- a-InGaZnO (In:Ga:Zn = 5:1:3), O atom (bonded to 1 Ga and 3 Zn; 3.43 Å from the defect) at interstitial H (charge -1; as a hydroxyl; nearest metals Zn at 2.6 Å, In at 2.6 Å, Ga at 2.6 Å, Zn at 2.6 Å and Ga at 2.7 Å): r²SCAN (remark: not checked against measurements; a learned potential made the glass; it may ionize in a larger cell; metals trap two of the electrons, and in HSE06 such forms are almost never as stable as charge +1; includes a lasting rearrangement of the glass; without the cell's charged background, about 0.2 eV higher per unit of positive charge; with the core hole its sign may differ) initial-state contribution to the O 1s binding energy shift from the average over O atoms in the defect-free film 0.28 eV, O 1s BE shift (initial state only, same atom, defective minus pristine) -0.06 eV
- a-InGaZnO (In:Ga:Zn = 3:2:1), O atom (bonded to 2 In and 1 Ga; 3.99 Å from the defect) at interstitial H (charge +1; as a hydroxyl; nearest metals Ga at 2.4 Å, In at 2.6 Å, Ga at 2.7 Å, Ga at 2.7 Å and In at 3.2 Å): r²SCAN (remark: not checked against measurements; a learned potential made the glass; without the cell's charged background, about 0.2 eV higher per unit of positive charge; with the core hole its sign may differ) initial-state contribution to the O 1s binding energy shift from the average over O atoms in the defect-free film -0.68 eV, O 1s BE shift (initial state only, same atom, defective minus pristine) 0.12 eV
- a-InGaZnO (In:Ga:Zn = 4:1:1), O atom (bonded to 4 In; 2.78 Å from the defect) at an O vacancy holding two H (charge +2; as one H on metal and a hydroxyl; the missing O was bonded to 4 In; nearest metals In at 2.1 Å, In at 2.3 Å, In at 2.5 Å, In at 2.6 Å and Ga at 3.3 Å): r²SCAN (remark: not checked against measurements; a learned potential made the glass; without the cell's charged background, about 0.2 eV higher per unit of positive charge; with the core hole its sign may differ) initial-state contribution to the O 1s binding energy shift from the average over O atoms in the defect-free film 0.27 eV, O 1s BE shift (initial state only, same atom, defective minus pristine) 0.17 eV
- amorphous In-Ga-O with In:Ga = 1:2, O atom (bonded to 4 In; 3.81 Å from the defect) at interstitial H (charge -1; as a hydroxyl; nearest metals Ga at 2.3 Å, In at 2.5 Å, In at 2.5 Å, In at 2.8 Å and Ga at 3.1 Å): r²SCAN (remark: not checked against measurements; a learned potential made the glass; metals trap two of the electrons, and in HSE06 such forms are almost never as stable as charge +1; includes a lasting rearrangement of the glass; without the cell's charged background, about 0.2 eV higher per unit of positive charge; with the core hole its sign may differ) initial-state contribution to the O 1s binding energy shift from the average over O atoms in the defect-free film 0.17 eV, O 1s BE shift (initial state only, same atom, defective minus pristine) 0.24 eV
- amorphous In-Zn-O with In:Zn = 1:2, O atom (neighbours Zn at 1.94 Å (which has 4 O), Zn at 1.97 Å (4 O), Zn at 2.00 Å (4 O), In at 2.19 Å (4 O); 3.15 Å from the defect) at an O vacancy (charge 0; the missing O was bonded to 1 In and 3 Zn; nearest metals Zn at 1.6 Å, In at 1.6 Å, Zn at 2.2 Å, Zn at 2.8 Å and In at 3.3 Å): r²SCAN (remark: not checked against measurements; a learned potential made the glass; it may ionize in a larger cell; with the core hole its sign may differ) initial-state contribution to the O 1s binding energy shift from the average over O atoms in the defect-free film -0.08 eV, O 1s BE shift (initial state only, same atom, defective minus pristine) -0.54 eV
- amorphous In-Ga-O with In:Ga = 3:1, O atom (bonded to 3 In and 1 Ga; 2.96 Å from the defect) at interstitial H (charge -1; as a hydroxyl; nearest metals Ga at 2.7 Å, Ga at 2.7 Å, In at 2.8 Å, In at 2.8 Å and Ga at 3.2 Å): r²SCAN (remark: not checked against measurements; a learned potential made the glass; metals trap two of the electrons, and in HSE06 such forms are almost never as stable as charge +1; includes a lasting rearrangement of the glass; without the cell's charged background, about 0.2 eV higher per unit of positive charge; with the core hole its sign may differ) initial-state contribution to the O 1s binding energy shift from the average over O atoms in the defect-free film -0.09 eV, O 1s BE shift (initial state only, same atom, defective minus pristine) -0.12 eV
- a-InGaZnO (In:Ga:Zn = 2:1:3), O atom (bonded to 1 In, 1 Ga and 2 Zn; 3.59 Å from the defect) at interstitial H (charge -1; as H on metal; nearest metals In at 1.8 Å, Ga at 1.9 Å, Zn at 2.5 Å, Zn at 3.2 Å and In at 3.3 Å): r²SCAN (remark: not checked against measurements; a learned potential made the glass; usually not the lowest form at this charge; includes a lasting rearrangement of the glass; without the cell's charged background, about 0.2 eV higher per unit of positive charge; with the core hole its sign may differ) initial-state contribution to the O 1s binding energy shift from the average over O atoms in the defect-free film -0.14 eV, O 1s BE shift (initial state only, same atom, defective minus pristine) -0.05 eV
- a-InGaZnO (In:Ga:Zn = 1:2:1), O atom (bonded to 1 In, 1 Ga and 1 Zn; 2.78 Å from the defect) at an O vacancy holding two H (charge +2; as one H on metal and a hydroxyl; the missing O was bonded to 2 Ga and 1 Zn; nearest metals Ga at 1.6 Å, Zn at 2.7 Å, Ga at 2.8 Å, Ga at 2.8 Å and Ga at 3.1 Å): r²SCAN (remark: not checked against measurements; a learned potential made the glass; without the cell's charged background, about 0.2 eV higher per unit of positive charge; with the core hole its sign may differ) initial-state contribution to the O 1s binding energy shift from the average over O atoms in the defect-free film -0.17 eV, O 1s BE shift (initial state only, same atom, defective minus pristine) 0.17 eV
- a-InGaZnO (In:Ga:Zn = 5:1:6), O atom (bonded to 2 In, 1 Ga and 1 Zn; 3.44 Å from the defect) at interstitial H (charge -1; as a hydroxyl; nearest metals Zn at 2.4 Å, Zn at 2.4 Å, Zn at 2.4 Å, Ga at 2.6 Å and In at 2.7 Å): r²SCAN (remark: not checked against measurements; a learned potential made the glass; it may ionize in a larger cell; metals trap two of the electrons, and in HSE06 such forms are almost never as stable as charge +1; includes a lasting rearrangement of the glass; without the cell's charged background, about 0.2 eV higher per unit of positive charge; with the core hole its sign may differ) initial-state contribution to the O 1s binding energy shift from the average over O atoms in the defect-free film -0.12 eV, O 1s BE shift (initial state only, same atom, defective minus pristine) -0.20 eV
- amorphous Ga-Zn-O with Ga:Zn = 1:1, O atom (bonded to 2 Ga and 1 Zn; 3.46 Å from the defect) at interstitial H (charge -1; as H on metal; nearest metals Zn at 1.7 Å, Zn at 1.7 Å, Ga at 3.1 Å, Ga at 3.2 Å and Ga at 3.4 Å): r²SCAN (remark: not checked against measurements; a learned potential made the glass; usually not the lowest form at this charge; without the cell's charged background, about 0.2 eV higher per unit of positive charge; with the core hole its sign may differ) initial-state contribution to the O 1s binding energy shift from the average over O atoms in the defect-free film -0.40 eV, O 1s BE shift (initial state only, same atom, defective minus pristine) -0.06 eV
- amorphous In-Zn-O with In:Zn = 1:5, O atom (bonded to 4 Zn; 3.15 Å from the defect) at interstitial H (charge +1; as a hydroxyl; nearest metals Zn at 2.3 Å, Zn at 2.4 Å, Zn at 2.5 Å, Zn at 2.5 Å and Zn at 2.8 Å): r²SCAN (remark: not checked against measurements; a learned potential made the glass; without the cell's charged background, about 0.2 eV higher per unit of positive charge; with the core hole its sign may differ) initial-state contribution to the O 1s binding energy shift from the average over O atoms in the defect-free film 0.20 eV, O 1s BE shift (initial state only, same atom, defective minus pristine) 0.20 eV
- amorphous Ga-Zn-O with Ga:Zn = 2:1, O atom (bonded to 2 Ga and 1 Zn; 2.62 Å from the defect) at an O vacancy holding one H (charge -1; as H on metal; the missing O was bonded to 3 Ga; nearest metals Ga at 1.2 Å, Ga at 1.8 Å, Ga at 2.8 Å, Ga at 2.9 Å and Zn at 3.5 Å): r²SCAN (remark: not checked against measurements; a learned potential made the glass; metals trap two of the electrons; without the cell's charged background, about 0.2 eV higher per unit of positive charge; with the core hole its sign may differ) initial-state contribution to the O 1s binding energy shift from the average over O atoms in the defect-free film -0.35 eV, O 1s BE shift (initial state only, same atom, defective minus pristine) -0.07 eV
- a-InGaZnO (In:Ga:Zn = 1:3:6), O atom (bonded to 1 In, 2 Ga and 1 Zn; 3.72 Å from the defect) at interstitial H (charge -1; as a hydroxyl; nearest metals Zn at 2.5 Å, Ga at 2.5 Å, Zn at 2.5 Å, Ga at 2.7 Å and Zn at 3.0 Å): r²SCAN (remark: not checked against measurements; a learned potential made the glass; metals trap two of the electrons, and in HSE06 such forms are almost never as stable as charge +1; includes a lasting rearrangement of the glass; without the cell's charged background, about 0.2 eV higher per unit of positive charge; with the core hole its sign may differ) initial-state contribution to the O 1s binding energy shift from the average over O atoms in the defect-free film -0.26 eV, O 1s BE shift (initial state only, same atom, defective minus pristine) -0.08 eV
- amorphous In-Ga-O with In:Ga = 2:1, O atom (bonded to 2 In and 1 Ga; 3.36 Å from the defect) at an O vacancy (charge +2; the missing O was bonded to 3 In; nearest metals In at 2.3 Å, In at 2.6 Å, Ga at 2.9 Å, In at 3.3 Å and Ga at 3.4 Å): r²SCAN (remark: not checked against measurements; a learned potential made the glass; without the cell's charged background, about 0.2 eV higher per unit of positive charge; with the core hole its sign may differ) initial-state contribution to the O 1s binding energy shift from the average over O atoms in the defect-free film -0.40 eV, O 1s BE shift (initial state only, same atom, defective minus pristine) -0.01 eV
- amorphous Ga-Zn-O with Ga:Zn = 5:1, O atom (bonded to 3 Ga; 3.21 Å from the defect) at an O vacancy (charge +2; the missing O was bonded to 3 Ga; nearest metals Ga at 1.7 Å, Ga at 2.4 Å, Ga at 2.7 Å, Ga at 2.9 Å and Ga at 3.2 Å): r²SCAN (remark: not checked against measurements; a learned potential made the glass; without the cell's charged background, about 0.2 eV higher per unit of positive charge; with the core hole its sign may differ) initial-state contribution to the O 1s binding energy shift from the average over O atoms in the defect-free film -0.46 eV, O 1s BE shift (initial state only, same atom, defective minus pristine) 0.25 eV
- amorphous In-Zn-O with In:Zn = 2:1, O atom (bonded to 3 In and 1 Zn; 3.70 Å from the defect) at an O vacancy (charge 0; the missing O was bonded to 4 In; nearest metals In at 1.4 Å, In at 2.0 Å, In at 2.4 Å, In at 2.8 Å and Zn at 3.7 Å): r²SCAN (remark: not checked against measurements; a learned potential made the glass; with the core hole its sign may differ) initial-state contribution to the O 1s binding energy shift from the average over O atoms in the defect-free film 0.18 eV, O 1s BE shift (initial state only, same atom, defective minus pristine) -0.04 eV
- a-InGaZnO (In:Ga:Zn = 1:1:4), O atom (bonded to 1 In and 3 Zn; 3.44 Å from the defect) at an O vacancy (charge 0; the missing O was bonded to 1 Ga and 2 Zn; nearest metals Ga at 1.5 Å, Zn at 1.7 Å, Zn at 2.2 Å, Zn at 3.1 Å and Zn at 3.2 Å): r²SCAN (remark: not checked against measurements; a learned potential made the glass; with the core hole its sign may differ) initial-state contribution to the O 1s binding energy shift from the average over O atoms in the defect-free film -0.60 eV, O 1s BE shift (initial state only, same atom, defective minus pristine) 0.01 eV
- amorphous In-Ga-Zn oxide (In:Ga:Zn = 1:4:1), O atom (bonded to 1 In and 2 Ga; 3.56 Å from the defect) at interstitial H (charge -1; as a hydroxyl; nearest metals Ga at 2.5 Å, Ga at 2.7 Å, In at 2.7 Å, In at 2.7 Å and Zn at 2.8 Å): r²SCAN (remark: not checked against measurements; a learned potential made the glass; metals trap two of the electrons, and in HSE06 such forms are almost never as stable as charge +1; includes a lasting rearrangement of the glass; without the cell's charged background, about 0.2 eV higher per unit of positive charge; with the core hole its sign may differ) initial-state contribution to the O 1s binding energy shift from the average over O atoms in the defect-free film -0.11 eV, O 1s BE shift (initial state only, same atom, defective minus pristine) -0.05 eV
- amorphous In-Ga-O with In:Ga = 1:1, O atom (bonded to 1 In and 2 Ga; 2.67 Å from the defect) at an O vacancy with one H 2.1 Å away (charge -1; as H on metal; the missing O was bonded to 2 In and 1 Ga; the metals nearest to the vacant site are Ga at 1.6 Å, In at 2.0 Å, In at 2.2 Å, In at 3.7 Å and Ga at 3.7 Å): r²SCAN (remark: not checked against measurements; a learned potential made the glass; it may ionize in a larger cell; metals trap two of the electrons, and in HSE06 such forms are almost never as stable as charge +1; without the cell's charged background, about 0.2 eV higher per unit of positive charge; with the core hole its sign may differ) initial-state contribution to the O 1s binding energy shift from the average over O atoms in the defect-free film -0.34 eV, O 1s BE shift (initial state only, same atom, defective minus pristine) -0.30 eV
- amorphous In-Ga-Zn oxide (In:Ga:Zn = 2:3:1), O atom (of a hydroxyl; neighbours Ga at 1.93 Å (which has 4 O), Ga at 2.17 Å (5 O); H at 0.971 Å; 0.97 Å from the defect) at interstitial H (charge +1; as a hydroxyl; nearest metals Ga at 2.4 Å, Ga at 2.7 Å, Ga at 2.7 Å, Ga at 3.4 Å and In at 3.5 Å): r²SCAN (remark: not checked against measurements; a learned potential made the glass; without the cell's charged background, about 0.2 eV higher per unit of positive charge; with the core hole its sign may differ) initial-state contribution to the O 1s binding energy shift from the average over O atoms in the defect-free film 1.43 eV, O 1s BE shift (initial state only, same atom, defective minus pristine) 1.44 eV
- a-InGaZnO (In:Ga:Zn = 4:2:3), O atom (bonded to 2 In and 1 Ga; 3.21 Å from the defect) at an O vacancy holding one H (charge -1; as H on metal; the missing O was bonded to 2 In and 1 Ga; nearest metals In at 1.8 Å, In at 1.8 Å, Ga at 2.1 Å, In at 3.1 Å and Ga at 3.2 Å): r²SCAN (remark: not checked against measurements; a learned potential made the glass; it may ionize in a larger cell; metals trap two of the electrons, and in HSE06 such forms are almost never as stable as charge +1; without the cell's charged background, about 0.2 eV higher per unit of positive charge; with the core hole its sign may differ) initial-state contribution to the O 1s binding energy shift from the average over O atoms in the defect-free film 0.22 eV, O 1s BE shift (initial state only, same atom, defective minus pristine) -0.08 eV
- amorphous Ga-Zn-O with Ga:Zn = 1:2, O atom (bonded to 2 Ga and 1 Zn; 3.70 Å from the defect) at an O vacancy holding two H (charge +2; as one H on metal and a hydroxyl; the missing O was bonded to 1 Ga and 3 Zn; nearest metals Zn at 1.7 Å, Zn at 2.0 Å, Zn at 2.9 Å, Ga at 3.0 Å and Zn at 3.1 Å): r²SCAN (remark: not checked against measurements; a learned potential made the glass; includes a lasting rearrangement of the glass; without the cell's charged background, about 0.2 eV higher per unit of positive charge; with the core hole its sign may differ) initial-state contribution to the O 1s binding energy shift from the average over O atoms in the defect-free film -0.18 eV, O 1s BE shift (initial state only, same atom, defective minus pristine) 0.15 eV
- amorphous Ga2O3, O atom (bonded to 3 Ga; 3.63 Å from the defect) at an O vacancy with one H 2.5 Å away (charge -1; as H on metal; the missing O was bonded to 3 Ga; the metals nearest to the vacant site are Ga at 1.1 Å, Ga at 1.6 Å, Ga at 2.5 Å, Ga at 3.1 Å and Ga at 3.4 Å): r²SCAN (remark: not checked against measurements; a learned potential made the glass; metals trap two of the electrons; without the cell's charged background, about 0.2 eV higher per unit of positive charge; with the core hole its sign may differ) initial-state contribution to the O 1s binding energy shift from the average over O atoms in the defect-free film -0.54 eV, O 1s BE shift (initial state only, same atom, defective minus pristine) 0.09 eV
- a-InGaZnO (In:Ga:Zn = 3:1:1), O atom (of a hydroxyl; neighbours In at 2.10 Å (which has 6 O), In at 2.11 Å (5 O), In at 2.25 Å (6 O); H at 0.991 Å; 0.99 Å from the defect) at interstitial H (charge +1; as a hydroxyl; nearest metals In at 2.3 Å, In at 2.6 Å, In at 2.7 Å, In at 2.9 Å and In at 3.3 Å): r²SCAN (remark: not checked against measurements; a learned potential made the glass; includes a lasting rearrangement of the glass; without the cell's charged background, about 0.2 eV higher per unit of positive charge; with the core hole its sign may differ) initial-state contribution to the O 1s binding energy shift from the average over O atoms in the defect-free film 0.66 eV, O 1s BE shift (initial state only, same atom, defective minus pristine) 1.58 eV